Computed values

antiparallel bilayer of WSi2N4 in AbBcBbA BaAcAaB stacking, stacking written from the bottom layer up, anion sites capitalized by rev-vdW-DF2 (remark: not checked against measurements) → in-plane rigid-layer mode frequency 20.4 cm^-1, interlayer breathing frequency ω_LB in the rigid-layer model 28.7 cm^-1
bilayer HfS2 (parallel, AbC BcA stacking), stacking written from the bottom layer up, anion sites capitalized by rev-vdW-DF2 (remark: not checked against measurements) → in-plane rigid-layer mode frequency 10.0 cm^-1, interlayer breathing frequency ω_LB in the rigid-layer model 30.6 cm^-1
a bilayer of α-In2Se3-type Ga2Se3 (fourfold side up) on α-In2Se3-type Ga2Se3 (fourfold side down) in AbBcA BcAaB stacking, sites lettered from the bottom, anions in capitals by optB86b-vdW (remark: not checked against measurements) → in-plane rigid-layer mode frequency 14.9 cm^-1, interlayer breathing frequency ω_LB in the rigid-layer model 22.8 cm^-1
AbC-AbC-stacked parallel ZrSe2 bilayer, stacking written from the bottom layer up, anion sites capitalized by optB86b-vdW (remark: not checked against measurements) → in-plane rigid-layer mode frequency 18.3 cm^-1, interlayer breathing frequency ω_LB in the rigid-layer model 33.9 cm^-1
an antiparallel bilayer of GaSe in AbbA BaaB stacking, sites lettered from the bottom, anions in capitals by optB86b-vdW (remark: not checked against measurements) → in-plane rigid-layer mode frequency 12.7 cm^-1, interlayer breathing frequency ω_LB in the rigid-layer model 25.7 cm^-1